[vdW-DF-cx] Cs2HfBr2Cl3I [Fmm2, no. 42]: ΔEf = -2.17 eV per atom
[vdW-DF3-opt1] Y2ZrP3 [I4/mmm, no. 139] (remark: doubtful: it includes the strain energy of another functional's geometry): ΔEf = -1.61 eV per atom